When silicon replacing aluminum neighboring a vacant nitrogen site in aluminum nitride (charge +1, spin 1/2, about Cs symmetry, nucleus: N with 1 Si at 1.79 Å and 3 Al at 1.92 to 1.95 Å, 1.79 Å from the atom with the most spin, mean of 2 alike) is calculated with r2SCAN on HSE06 geometries, the quadrupole coupling eQVzz/h of ¹⁴N is 1.04 MHz and the net spin on the atom (in its Voronoi cell) is 0.041 electrons. We ran r2SCAN on HSE06 geometries on copper replacing boron in boron nitride in F-43m (charge 0, spin 1, about C2v symmetry, nucleus: N with 4 B at 1.54 to 1.57 Å, 3.93 Å from the atom with the most spin, mean of 4 alike) and found that its quadrupole coupling eQVzz/h of ¹⁴N is -0.25 MHz and its net spin on the atom (in its Voronoi cell) is 0.017 electrons. We ran r2SCAN on HSE06 geometries on calcium replacing gallium neighboring germanium replacing gallium in gallium nitride (charge +1, spin 1/2, about C1 symmetry, nucleus: N with 4 Ga at 1.92 to 1.96 Å, 2.88 Å from the atom with the most spin) and found that its quadrupole coupling eQVzz/h of ¹⁴N is 0.33 MHz and its net spin on the atom (in its Voronoi cell) is 0.068 electrons. When gallium replacing aluminum neighboring nitrogen replacing oxygen in theta-alumina in C2/m (charge 0, spin 1/2, on the Al site with 4 O at a mean 1.77 Å and the O site with 3 Al at a mean 1.79 Å, about C1 symmetry, nucleus: N with 2 Al at 1.82 to 1.90 Å and 1 Ga at 1.85 Å, part of the defect and with the most spin) is calculated with r2SCAN on HSE06 geometries, the quadrupole coupling eQVzz/h of ¹⁴N is 5.00 MHz and the net spin on the atom (in its Voronoi cell) is 0.845 electrons.